DFT results

- α-SnS (space group Pnma): PBEsol (remark: doubtful: it relaxed to a cell whose proportions differ from the given one's by over 8%) θ$_D$^el 247.6 K; vs experiment: Debye temperature 190 K (effective lattice temperature seen by Sn, high-temperature region, 119Sn Mössbauer recoil-free fraction)